First-principles data

## orthorhombic GaCo2Nd2 (Immm, #71)
DFT-r2SCAN results
cell volume per atom: 20.3 Å3/atom

## Rh2Ga (Pnma)
DFT-r2SCAN results
magnetic moment per atom: 0.00 Bohr magnetons per atom

## Ag8InGa7Te8S8 (P1)
HSEsol results
heat of formation: -0.47 eV per atom

## orthorhombic Ga2Mg5 (112) (Ibam, #72)
the study of adsorption in HSE06+D4 (starting from r²SCAN's structures) results
energy change on chlorine adsorption using the HSE06 hybrid functional with Grimme's D4 dispersion: -2.34 eV

## monoclinic In4La2Ba6O15 (Cc, #9)
DFT-r2SCAN results
r2SCAN-calculated ε_inf: 4.08

## orthorhombic In2RhCa (Pnma, #62)
DFT-r2SCAN results
magnetic moment per atom: 0.00 Bohr magnetons per atom

## B33 NiZr (010) (Cmcm, #63)
RPBE results
nitrogen adsorption energy calculated with the RPBE functional: -1.34 eV

## orthorhombic Al4Au4Sr3 (100) (Immm, #71)
DFT-r2SCAN results
γ_surf: 0.78 J/m²

## LaPrCr2O6 (Pmc21), (010) surface
r²SCAN+rVV10 results
remark: 4f levels left out
E_vac − E_CBM (semilocal DFT): 2.52 eV
semilocal IP: 4.99 eV

## orthorhombic Ga4CaBaO8 (Imm2, #44)
G0W0@r²SCAN results
theoretical G₀W₀ gap: 5.84 eV

## monoclinic Zr2Hf2C3 (C2/c, #15)
DFT-r2SCAN results
magnetic moment per atom: 0.00 Bohr magnetons per atom

## orthorhombic Nb15CaN16 (Fmm2, #42), single calcium impurity atom
DFT-r2SCAN results
solution energy E_sol of the solute: -0.75 eV
dopant solution energy at the solubility limit: 1.15 eV
change in supercell volume induced by a single dopant atom: 3.8 Å3
binding energy of the impurity-vacancy pair: 0.41 eV